With HSE06, we obtain for hafnium at the aluminum position (Hf_Al) in theta-aluminum oxide (charge 0, spin 1/2, on the Al site with 6 O at a mean 1.93 Å, about Cs symmetry, nucleus: Al with 6 O at 1.84 to 2.00 Å, 4.39 Å from the atom with the most spin) (remark: the isotropic part lacks core polarization) an isotropic component of the aluminum-27 hyperfine interaction of 32.5 MHz and a ²⁷Al anisotropic hyperfine constant b (A∥ = a + 2b) of 1.44 MHz. With PBEsol on HSE06 geometries, we obtain for technetium at the aluminum position (Tc_Al) in wurtzite aluminum nitride (P6₃mc) (charge -1, spin 5/2, about C3v symmetry, nucleus: Al with 4 N at 1.84 to 1.90 Å, 3.15 Å from the atom with the most spin, mean of 3 alike) (remark: the isotropic part lacks core polarization) an isotropic component of the aluminum-27 hyperfine interaction of 4.88 MHz and a ²⁷Al anisotropic hyperfine constant b (A∥ = a + 2b) of 0.56 MHz.